Computed values

When gaseous SMe (name: methanethiyl radical) is calculated with ωB97M-V//ωB97X-D3(BJ), the change in the cation's energy on relaxing from the neutral's geometry is -0.05 eV and the change in the anion's energy on relaxing from the neutral's geometry is -0.05 eV.

We ran r²SCAN+rVV10 on rescaled r²SCAN geometries on S trapped at a vacancy of Al in TiAl (P4/mmm) (remark: not checked against measurements; run without spin, though r2SCAN would give the crystal moments) and found that its log10 of the vacancies per host atom needed to trap half of the S (100 °C) is -47.0, its log10 of the vacancies per host atom needed to trap half of the S (400 °C) is -26.9 and its log10 of the vacancies per host atom needed to trap half of the S (800 °C) is -17.5.

When the gas-phase reaction TiF3Cl → TiF3 + Cl is calculated with ωB97M-V//PBE0-D3(BJ), the bond dissociation enthalpy at 298 K is 380.6 kJ/mol, the Gibbs energy of reaction at 298 K and 1 bar is 340 kJ/mol, the Gibbs energy of reaction at 500 K and 1 bar is 312 kJ/mol and the Gibbs energy of reaction at 700 K and 1 bar is 285 kJ/mol.

When Th3P4-type La3Te4 (crystal structure from r2SCAN) is calculated with r²SCAN + spin-orbit coupling (remark: without dispersion, so weakly bound layers or chains may lie too far apart), the ballistic conductance per area (across the (001) plane) is 0.245 ×10¹⁵ S/m², the ballistic conductance per area (across the (110) plane) is 0.249 ×10¹⁵ S/m² and the ballistic conductance per area (across the (111) plane) is 0.260 ×10¹⁵ S/m².